Calculated properties

Compound  Space group  Case  Functional  Remark  Result  observed
AlNbO4  Pbcn  -  DFT (PBE)  doubtful: it includes the strain energy of another functional's geometry  enthalpy of formation -2.8 eV/atom  -
trigonal Zn$_{3}$S$_{2}$Se (11$\bar{2}$0)  P3m1  film thickness 7.7 Å  hybrid DFT (HSE06)  -  calculated band gap E$_{g}$ 3.5 eV  -
monoclinic Al$_{4}$GeO$_{8}$ (0 0 1)  C2/m  film thickness 7.6 Å  DFT (PBE)  -  calculated band gap E$_{g}$ 1.8 eV  -
marcasite-type OsP$_{2}$ (0 1 0)  -  film thickness 17.7 Å  DFT (r2SCAN)  -  average nearest-neighbor distance 2.259 Å; film thickness measured between the outermost atomic centers 16.35 Å; min. internuclear distance 2.211 Å  -
stishovite (SiO$_{2}$)  -  (1 1 0)-oriented surface, film thickness 8.9 Å  HSE06@PBE  -  electron affinity (EA) 3.4 eV  SiO2 (amorphous): electron affinity 0.9 eV (300 K, approximate)
orthorhombic intermetallic Pt$_{3}$Au$_{2}$Ag  Amm2  -  BLYP  -  D(E) averaged from about 0.2 eV below to about 0.2 eV above E$_{F}$ 0.446 states/eV per atom  -
C14 Al$_{2}$Hf  -  neutral Hf-on-Al antisite (HfAl) (site 1 of 2), periodic cell with 36 atoms  DFT (r2SCAN)  -  D(E) averaged from about 0.4 eV below to about 0.4 eV above E$_{F}$ 0.437 states/eV per atom  -
orthorhombic scandium aluminum indium nitride (Sc$_{4}$AlInN$_{6}$)  Pmmn  -  DFT (PBE)  -  a-axis lattice constant 4.531 Å; lattice parameter b 9.438 Å; c-axis lattice parameter 6.371 Å; calculated density 4.944 g/cm3; average nearest-neighbor distance 2.178 Å; min. internuclear distance 2.114 Å  -
iron silicide (FeSi)  -  (001) thin film, around 9 angstroms thick, outermost iron swapped out for palladium  DFT (PBE)  doubtful  work function Φ 4.4 eV  -
Ag  R-3m  (11-20) surface, 7.1 Å film  SCC-DFTB (tight binding)  -  D(E) averaged from about 0.2 eV below to about 0.2 eV above E$_{F}$ 0.384 states/eV per atom  -
cubic Sb  Im$\bar{3}$m  -  PET-OMAD-S (machine-learned potential)  -  bulk modulus K 68 GPa  Sb (trigonal, R-3m): bulk modulus 42 GPa
SnMgO2  P21/m  (010) surface, 7.0 Å film  DFT-LDA  doubtful: it includes the strain energy of another functional's geometry  γ$_{surf}$ 0.9 J m-2  -